Computed values

1. reaction CF3C(O)2CHC(CF3)O* → hfac* + O* on Rh(211), hfac: hexafluoroacetylacetonate: rev-vdW-DF2 C-O bond length in the transition state (breaking bond) 1.87 Å, imaginary frequency of the transition state (magnitude, rigid slab) 311 cm⁻¹, q_Bader(ads) at the TS -1.49 e, ZPVE correction to the forward barrier height -0.02 eV